Calculated properties

1. bixbyite indium(III) oxide, gold-for-indium substitution, charge +1, spin 1/2, on the In site with 6 O at a mean 2.18 Å, about Ci symmetry: DD-PBE0 on HSE06 geometries (remark: this charge is never the stable one) spin population summed over all Au atoms 0.38 electrons, spin population summed over all In atoms 0.00 electrons, spin population summed over all O atoms 0.62 electrons
2. MgO [Fm-3m], Au on Mg's site, charge +1, spin 1, about Oh symmetry: r²SCAN on HSE06 geometries spin population summed over all Au atoms 0.89 electrons, spin population summed over all Mg atoms 0.02 electrons, spin population summed over all O atoms 1.09 electrons
3. diamond (carbon), substitutional gold dopant, charge state -1, S = 1, approximately C_3v symmetry: PBEsol on HSE06 geometries spin population summed over all Au atoms 0.46 electrons, spin population summed over all C atoms 1.55 electrons
4. Si (silicon), complex of a substitutional gold dopant and vanadium in an interstitial position, +1 charge state, S = 1/2, near-C2v symmetry: PBEsol on HSE06 geometries (remark: the ground state is unsure; may be spin-contaminated) spin population summed over all Au atoms -0.11 electrons, spin population summed over all Si atoms -0.01 electrons, spin population summed over all V atoms 1.12 electrons